First-principles data

Q: What does r²SCAN+rVV10 give for TaC10N2H10Cl4 [C2/m, monoclinic]?
A: The calculated E_gap is 0.59 eV.

Task: estimate the r²SCAN+rVV10 result for Li(O2)4 [R-3m].
Answer: D(EF) 0.026 per eV per atom

Task: estimate the r2SCAN result for CaPd8Zn4 [I4/mmm, tetragonal].
Answer: plasma energy ħω_p 4.60 eV, vF,rms 6.41 ×10⁵ m/s, ρ·λ 15.6 ×10⁻¹⁶ Ω m², minimum plasma frequency 4.57 eV, maximum plasma frequency 4.65 eV and ρλ along the most favorable axis 14.2 ×10⁻¹⁶ Ω m²

Task: estimate the r²SCAN+U result for MgCr2O6 [Amm2, orthorhombic].
Answer: V/N 14.6 Å³/atom